Within rev-vdW-DF2, solid FeTi2(OiPr)9Cl (molecular solid, space group P-1, 2 f.u. per primitive cell, ordered approximation to the disordered crystal) (remark: this method missed its lab check on differences between like compounds; this functional's sublimation energies depend on the pseudopotentials) is found to have a static-lattice sublimation energy of 172.2 kJ mol⁻¹, an enthalpy of sublimation at 298 K, estimated as the static sublimation energy minus 2RT of 167.3 kJ mol⁻¹, an E(unrelaxed isolated molecule) − E(crystal per molecule) of 180.2 kJ mol⁻¹ and a negative of the intramolecular strain energy in the crystal of -8.0 kJ mol⁻¹.